{"formula": "In2CrSbO8", "sg": "Cmmm", "xc": "r²SCAN+U", "quadrupole coupling size (Cr) [MHz]": 5.35, "highest NQR line (Cr) [MHz]": 2.68, "field gradient Vzz (Sb) [×10²¹ V/m²]": 12.6, "field gradient's asymmetry (Sb)": 0.82, "quadrupole coupling size (Sb) [MHz]": 166, "highest NQR line (Sb) [MHz]": 45.2}